{"formula": "monoclinic PuPa2Ce3N6", "sg": "C2/m", "xc": "r2SCAN", "magnetization M [μB per atom]": 0.00}
{"formula": "LiTl2CoF6", "sg": "Immm", "xc": "r2SCAN+U", "magnetization M [μB per atom]": 0.00}
{"formula": "orthorhombic Al5Rh6Cr", "sg": "Immm", "xc": "r2SCAN", "magnetization M [μB per atom]": 0.00}
{"formula": "monoclinic PaCr2Se6", "sg": "C2/m", "xc": "r2SCAN+rVV10", "magnetization M [μB per atom]": 0.62}
{"formula": "CoO2", "sg": "Pnnm", "xc": "r2SCAN+U", "magnetization M [μB per atom]": 0.33}
{"formula": "orthorhombic RhSc2Y", "sg": "Cmcm", "xc": "r2SCAN", "magnetization M [μB per atom]": 0.23}
{"formula": "orthorhombic CrGe2", "sg": "Pnma", "xc": "r2SCAN", "magnetization M [μB per atom]": 0.00}
{"formula": "Nb2CoB2", "sg": "P4/mbm", "xc": "r2SCAN", "magnetization M [μB per atom]": 0.41}
{"formula": "BaCuCo2Cl8", "sg": "P-1", "xc": "r2SCAN+U+rVV10", "magnetization M [μB per atom]": 0.42}
{"formula": "triclinic Ti7Fe9O24", "sg": "P1", "xc": "r2SCAN+U", "magnetization M [μB per atom]": 0.70}
{"formula": "triclinic MoBr2Cl3", "sg": "P-1", "xc": "r2SCAN+U+rVV10", "magnetization M [μB per atom]": 0.17}
{"formula": "Sc5Bi3", "sg": "Pnma", "xc": "r2SCAN", "magnetization M [μB per atom]": 0.18}
{"formula": "orthorhombic Co5NbTi6", "sg": "Immm", "xc": "r2SCAN", "magnetization M [μB per atom]": 0.22}
{"formula": "trigonal VCrKCl6", "sg": "P-31c", "xc": "r2SCAN+U+rVV10", "magnetization M [μB per atom]": 0.67}
{"formula": "trigonal UK2Br6", "sg": "P-31m", "xc": "r2SCAN+rVV10", "magnetization M [μB per atom]": 0.22}
{"formula": "cubic Ga2NiTi3N", "sg": "Fd-3m", "xc": "r2SCAN", "magnetization M [μB per atom]": 0.00}
{"formula": "MnCu14Au", "sg": "Amm2", "xc": "r2SCAN", "magnetization M [μB per atom]": 0.00}
{"formula": "orthorhombic CoMgNa2F7", "sg": "Imma", "xc": "r2SCAN+U", "magnetization M [μB per atom]": 0.00}
{"formula": "CrCoNi6", "sg": "Amm2", "xc": "r2SCAN", "magnetization M [μB per atom]": 0.25}
{"formula": "monoclinic NpNaRb2Br6", "sg": "P21/c", "xc": "r2SCAN+U", "magnetization M [μB per atom]": 0.40}
{"formula": "tetragonal Al2FeCr3", "sg": "P4mm", "xc": "r2SCAN", "magnetization M [μB per atom]": 0.29}
{"formula": "monoclinic FeCoSe4", "sg": "P2/m", "xc": "r2SCAN+rVV10", "magnetization M [μB per atom]": 0.00}
{"formula": "PbPdBr5", "sg": "C2/c", "xc": "r2SCAN+rVV10", "magnetization M [μB per atom]": 0.00}
{"formula": "Ni3W2Si Laves phase", "xc": "r2SCAN", "magnetization M [μB per atom]": 0.26}
{"formula": "tetragonal PtCoLa2C", "sg": "P4/mmm", "xc": "r2SCAN", "magnetization M [μB per atom]": 0.00}
{"formula": "trigonal PuScRbBr6", "sg": "P-31c", "xc": "r2SCAN+U", "magnetization M [μB per atom]": 0.67}
{"formula": "trigonal VGaInF6", "sg": "P312", "xc": "r2SCAN+U", "magnetization M [μB per atom]": 0.00}
{"formula": "monoclinic IrNi2", "sg": "Cm", "xc": "r2SCAN", "magnetization M [μB per atom]": 0.76}
{"formula": "cubic InMg23Ba6", "sg": "Fm-3m", "xc": "r2SCAN", "magnetization M [μB per atom]": 0.05}
{"formula": "monoclinic MnLi2GeSe4", "sg": "Pc", "xc": "r2SCAN", "magnetization M [μB per atom]": 0.00}
{"formula": "tetragonal MnMo8", "sg": "I4/mmm", "xc": "r2SCAN", "magnetization M [μB per atom]": 0.00}
{"formula": "TiNi12", "sg": "I4/mmm", "xc": "r2SCAN", "magnetization M [μB per atom]": 0.47}